First-principles data

compound  case  method  remark  s-like net spin within the atom's PAW radius [electrons]  p-projected spin density integrated over the atomic PAW sphere [electrons]
low-density non-crystalline InGaZnO4 (mass density 5.53 g/cm³)  O atom (neighbours Ga at 1.85 Å (which has 4 O), Zn at 1.86 Å (2 O), Ga at 1.87 Å (4 O); 3.16 Å from the defect) at an O vacancy (charge +1; the missing O was bonded to 2 Ga and 2 Zn; nearest metals Zn at 1.8 Å, Ga at 2.1 Å, Ga at 2.4 Å, Zn at 2.6 Å and Ga at 3.1 Å)  r2SCAN  a learned potential made the glass; this form is never the stable one in HSE06  0.008  0.097